First-principles data

| formula | space group | case | theory | remark | result | measured |
|---|---|---|---|---|---|---|
| SrSb2SnO6 | R3 | - | MACE-MPA-0 (machine-learned potential) | - | ΔEf -1.83 eV/atom | - |
| IrSbTe | Pca21 | - | r2SCAN0 | - | theoretical minimum direct energy gap 2.139 eV | - |
| cubic CrMn2Ga | Fm-3m | (001) plane strained biaxially by +2.4% | PET-OMat-S (machine-learned potential) | - | V/N 12.2 Å³/atom | - |
| BeTe | F-43m | +0.5% uniaxial strain along [001] | r²SCAN | - | crystallographic density Dx 4.986 g/cm^3; average distance from each atom to its closest neighbor 2.454 angstrom; shortest bond length from Te to its first coordination sphere 2.454 angstrom; maximum first-shell bond length around tellurium 2.454 angstrom; mean strain normal to the load axis -0.137 % | unstrained BeTe (zincblende, F-43m): density = 5.09 g/cm³ (calculated (X-ray) density) |
| Pd5Sn7 | I4mm | -4.5% uniaxial strain along [100], other dimensions held | GGA-PBEsol | - | density of states N(E) averaged over approximately EF ± 0.4 eV 0.355 states/eV per atom; strain energy 23.12 meV per atom; stress along the uniaxial loading direction (positive for tension) -8.399 GPa | - |
| tetragonal CuGaSn | P4/nmm | - | PET-MAD-S 1.6 (machine-learned potential) | without LO-TO splitting | highest Γ-point phonon frequency 183 cm^-1 | - |
| Ta2NbTiN4 | Pmm2 | - | PET-OMat-S (machine-learned potential) | without LO-TO splitting | highest Γ-point phonon frequency 631 cm^-1 | - |
| tetragonal ordered Ga0.8Al0.2Sb | I-4m2 | - | GGA-PBEsol | - | bulk modulus B0 52 GPa | - |